Simulation summary

r2SCAN+rVV10 gives a surface O atom (bonded to 2 Hf, and to S of the adsorbate; 0.9 Å below the adsorbate-free surface's top heavy atom) beside adsorbed atomic S on hydroxylated monoclinic HfO2(-111), with 2.3 terminal OH and 2.3 bridging OH per nm² (coverage 0.76 per nm²) (remark: a bond of the surface opens) an internuclear distance of the oxygen-hafnium bond of 2.14 Å and an interatomic distance of the O-S bond (substrate to adsorbate) of 1.73 Å.